First-principles data

According to HSE, the v_Ga-S_As associate in GaAs (in its lowest form at each charge) has a relaxation volume (charge -1, Fermi level at the valence band top) of -15.3 Å³, a relaxation volume (charge -1, Fermi level at the conduction band bottom) of -34.1 Å³, a slope of the formation energy with tensile biaxial strain in the (001) plane (charge -1, Fermi level at the valence band top, minimum over orientations) of 58 meV/%, a slope of the formation energy with tensile biaxial strain in the (001) plane (charge -1, Fermi level at the valence band top, maximum over orientations) of 90 meV/%, a slope of the formation energy with tensile strain under uniaxial stress along [110] (charge -1, Fermi level at the valence band top, minimum over orientations) of 15 meV/% and a slope of the formation energy with tensile strain under uniaxial stress along [110] (charge -1, Fermi level at the valence band top, maximum over orientations) of 73 meV/%.

According to RPBE//r2SCAN+rVV10, the reaction HBr(g) → HBr(surface, split or whole) on initially bare hexagonal La2O3(0001), after adsorbing 3.3 HBr per nm² (1.20 nm² cell) (remark: not checked against measurements; a rebuilt layer, which a real surface needn't reach) has a mean reaction energy (from zero up to this coverage) of -1.64 eV and a mean reaction energy (from 1.7 per nm² up to this coverage) of -1.89 eV.